r2SCAN with semicore states gives an O atom (bonded to 1 In and 2 Ga at 1.83 to 2.11 Å) in underdense amorphous InGaZnO4 of density 5.24 g/cm³ (defect-free, melt-quenched sample 7) (remark: such values missed their lab check; a learned potential made the glass) a ¹⁷O quadrupolar coupling constant C_Q of 4.78 MHz.